Calculated properties

Q: What does HSEsol give for InB$_3$NP$_3$ (No. 6) (at 12 GPa)?
A: The computed band gap is 0.0 eV.

Task: estimate the GW (G₀W₀@PBE) result for ZnSiO$_3$ (No. 155).
Answer: computed band gap 5.5 eV